Crystal; Symmetry; Functional; Result
KInS2; I-4m2, #119; PET-OMat-S+D3(BJ) (machine-learned potential); "elastic constant C44 13.45 GPa; Poisson's ratio (Hill average) 0.304; longitudinal speed of sound in a polycrystal 3.975 km/s; transverse speed of sound in a polycrystal 2.110 km/s; elastic Debye temperature 238.0 K"
NiCu8; I4/mmm; PET-OMat-S (machine-learned potential); "elastic constant C44 83.47 GPa; Poisson's ratio (Hill average) 0.339; longitudinal speed of sound in a polycrystal 4.984 km/s; transverse speed of sound in a polycrystal 2.460 km/s; elastic Debye temperature 362.8 K"
GdFClI; R3m; r2SCAN+D3(BJ); "elastic constant C44 6.40 GPa; largest spin moment on one atom 6.947 μB; Poisson's ratio (Hill average) 0.285"
ordered InP0.2As0.8; I-4, #82; PET-OMAD-S (machine-learned potential); "elastic constant C44 35.90 GPa; Poisson's ratio (Hill average) 0.294; Vickers hardness (empirical estimate) 3.999 GPa; longitudinal speed of sound in a polycrystal 4.085 km/s; transverse speed of sound in a polycrystal 2.208 km/s; elastic Debye temperature 242.6 K"